Calculated properties

Al substituting for Ni at the NiAl(110)/Ta-terminated WC-type TaN(0001) coincidence interface, antisite areal density 1/1.51 nm⁻², 13:20 coincidence-site supercell, twisted by 16.1°, with 1.5% and -0.6% strain on TaN by RPBE (remark: not checked against measurements; an idealized interface, with no sites tried inside the TaN) -> segregation energy at the most stable site, relative to a substitutional site in bulk NiAl (negative = favorable segregation) -0.94 eV
Si-for-Al substitution at the Σ5 (310)[001] symmetric tilt grain boundary in NiAl of CsCl type, solute on the most highly compressed Al site, 0.78 nm² of boundary per solute atom by r2SCAN meta-GGA (remark: not checked against measurements) -> E_seg relative to a substitutional site in bulk NiAl (negative if bound) -0.22 eV
phosphorus substituted for aluminum at the coincidence interface of NiAl(110) and oxygen-terminated alpha-quartz SiO₂(0001), solute coverage 1 atom per 1.74 nm², 15:8 coincidence cell, 30° rotation, SiO₂ strained 2.9% and 0.8% by GGA-PBEsol (remark: not checked against measurements; an idealized interface, with no sites tried inside the SiO2; the partner has distorted) -> segregation energy at the most stable site, relative to a substitutional site in bulk NiAl (negative = favorable segregation) -1.22 eV
S substituting for Al at the coincidence interface of NiAl(110) with Si-terminated 3C-SiC(111), solute coverage 1 atom per 1.16 nm², 10:14 coincidence cell, 10.9° rotation, SiC strained 1.4% and -0.6% by GGA-PBEsol (remark: not checked against measurements; an idealized interface, with no sites tried inside the SiC) -> segregation energy at the most stable site, relative to a substitutional site in bulk NiAl (negative = favorable segregation) -1.60 eV
P in place of an interfacial Ni atom in the NiAl(110)/Ru(0001) coincidence cell, 0.93 nm² of interface per solute atom, supercell with 8:15 surface cells, rotation angle 30°, in-plane strains in Ru of -0.2% and -2.2% by GGA-PBEsol (remark: not checked against measurements; an idealized interface, with no sites tried inside the Ru) -> segregation energy at the most stable site, relative to a substitutional site in bulk NiAl (negative = favorable segregation) -2.11 eV